DFT results

Task: estimate the r²SCAN result for O diffusion along the Σ7 (0001) twist grain boundary in hcp Ru (remark: this method missed its lab check).
Answer: energy penalty for substitutional occupancy by O relative to its most stable state there 0.60 eV and relative energy of interstitial O, referenced to the most stable O state there 0.00 eV

Q: What does RPBE give for O diffusion in the Σ9 symmetric tilt grain boundary of fcc Cu with (221) boundary plane and [1-10] tilt axis (remark: the same calculation in r2SCAN missed its lab check)?
A: The energy penalty for substitutional occupancy by O relative to its most stable state there is 0.20 eV and the relative energy of interstitial O, referenced to the most stable O state there is 0.00 eV.

Task: estimate the GGA-PBEsol result for O diffusion along the coincidence interface of Rh(111) with Si-terminated 3C-SiC(111) (matched at 4:3 surface cells, rotated by 30°, SiC strained by 0.7% and 0.7%) (remark: the same calculation in r2SCAN missed its lab check; an idealized interface).
Answer: energy penalty for substitutional occupancy by O relative to its most stable state there 0.00 eV and relative energy of interstitial O, referenced to the most stable O state there 0.01 eV